MoP [P-6m2, #187], Os solute, chemical potentials bounded by the elemental phases or spontaneous vacancy formation, competing compounds not considered by RPBE on r²SCAN geometries (remark: the same calculation in r2SCAN missed its lab check; this route is in doubt) => equilibrium activation energy of diffusion by Mo vacancies, from its most stable site (Mo-rich) 5.66 eV, equilibrium activation energy of diffusion by P vacancies, from its most stable site (Mo-rich) 4.69 eV, equilibrium activation energy of diffusion by Mo vacancies, from its most stable site (P-rich) 4.41 eV, equilibrium activation energy of diffusion by P vacancies, from its most stable site (P-rich) 8.46 eV